With RPBE + dilute-defect thermodynamics with r2SCAN vibrations, we obtain for Si on W's site in WSi2 in I4/mmm (remark: not checked against measurements; may not be converged with the cell's size) a log10 of the equilibrium concentration per lattice site at 400 °C (stoichiometric crystal) of -24.3, a log10 of the equilibrium concentration per lattice site at 400 °C (0.2 at.% excess Si) of -9.2 and a log10 of the equilibrium concentration per lattice site at 400 °C (0.2 at.% excess W) of -52.3.